First-principles data

LiTlI4 in I-4
functional: r2SCAN + SOC
spin-orbit split-off energy: 0.89 eV
spin-orbit-induced spin splitting in the valence band: 0.00 meV
spin-splitting coefficient α_VB: 0.09 eV Å
spin-splitting energy ΔE (CB): 13 meV
k-linear conduction-band spin-splitting coefficient: 0.23 eV Å

Pd2NiAs2 in Ibam
functional: DFT-r2SCAN
bulk modulus B: 139 GPa

Mg2CuSn in P21/m
functional: DFT-r2SCAN
remark: metallic, and in good metals electrons carry most of the heat
Pugh's ductility index (B/G): 2.28
longitudinal sound velocity: 4.39 km s⁻¹
transverse wave speed c_T: 2.31 km s⁻¹
average acoustic velocity: 2.58 km s⁻¹
T_Debye: 285 K
minimal lattice thermal conductivity (k_min): 0.69 W/m·K

Ca2TiPd3Sb4 in P-4m2
functional: DFT-r2SCAN
total DOS at the Fermi energy calculated with SOC: 0.28 per eV per atom

ordered Hf0.5Ti0.5IrSb in Pm
functional: DFT-r2SCAN
C44: 78.2 GPa
C55: 78.9 GPa
C66: 67.9 GPa
C15: 0.3 GPa
C25: -0.1 GPa
C35: -0.1 GPa

In3Te2Se2 in C2/m
functional: r2SCAN+rVV10
interband contribution to ε_2 at 0.5 eV: 6.1
interband contribution to ε_2 at 0.75 eV: 5.5
interband contribution to ε_2 at 1 eV: 9.8
interband contribution to ε_2 at 1.25 eV: 6.7
interband contribution to ε_2 at 1.5 eV: 7.6
interband contribution to ε_2 at 2 eV: 7.2

Ir3TiCa2 in P63/mmc
functional: DFT-r2SCAN
real part of the dielectric constant at a wavelength of 633 nm: 0.72
dielectric loss factor ε″ at 633 nm wavelength: 26

Li2BaGeSe3S in Cm
functional: r2SCAN+rVV10
size of the Ba NMR quadrupolar coupling C_Q: 13.3 MHz
highest Ba NQR frequency: 6.75 MHz
EFG tensor eigenvalue V_zz for Ge: -1.13 ×10²¹ V/m²
EFG asymmetry parameter η at the Ge site: 0.12
size of the Ge NMR quadrupolar coupling C_Q: 5.36 MHz
highest Ge NQR frequency: 0.892 MHz